DFT results

[rev-vdW-DF2] adsorbed Ir(C₂H₄) on Ir(211): minimum Ir-Ir bond length between adsorbate and surface = 2.56 Å, max. Ir-C bond length (adsorbate) = 2.15 Å, adsorbate C–H bond length = 1.09 Å, intra-adsorbate C–C bond length = 1.43 Å